First-principles data

Compound, Space group, Method, Largest absolute integrated magnetization in any Ni atomic sphere [Bohr magnetons]
tetragonal NiMg30CaO32, "P4/mmm, tetragonal", HSE06 hybrid DFT, 1.71